Computed values

| Formula | Symmetry | Functional | Result |
|---|---|---|---|
| Ag6ReCl12 | R-3 | r²SCAN+rVV10 | net magnetization 0.1 μ_B/atom |
| NiAlS2 | I212121 | r2SCAN | electron effective mass 2.70 mₑ |
| SrAg2TeSe | P3m1 | r²SCAN+rVV10 | shear modulus μ 11.4 GPa; Young's modulus 31.7 GPa; Poisson ratio (ν) 0.40; mass per unit volume 6.37 g cm⁻³; bulk modulus 50.5 GPa; universal anisotropy index A^U 2.7 |
| Cs2MoBr2F4 | I4/mmm | HSE06 | maximum absolute local magnetic moment on Mo (atomic-sphere integration) 1.05 Bohr magnetons |